Simulation summary

According to GFN1-xTB (tight binding), Ag2I3 (silver iodide) (space group #167) (at a pressure of 8 GPa) has a mean density of states in a window of roughly ±0.2 eV centred on E_F of 0.652 states/eV per atom. At the PBE+D3(BJ) level, HfSSe (space group #164) shows a volume per atom of 23 Å³/atom. At the PET-MAD-S 1.6 (machine-learned potential) level, PbSnC2 (lead tin carbide) (space group #156) shows an elastic stiffness c44 of 61.23 GPa, a ν_VRH of 0.191, a polycrystalline P-wave velocity of 4.738 km/s, a S-wave velocity of the polycrystalline material of 2.929 km/s and a Debye temperature from elastic constants of 372.1 K. According to PBEsol, IrCu2 (space group I4/mmm) has a unit-cell parameter a of 2.634 Å, a c-axis lattice parameter of 10.69 Å, a volumetric mass density of 14.30 g/cm^3, a mean nearest-neighbor separation of 2.545 Å, a distance from copper to the closest atom in its first coordination shell of 2.512 Å and a longest Cu bond length in the first coordination shell of 2.634 Å.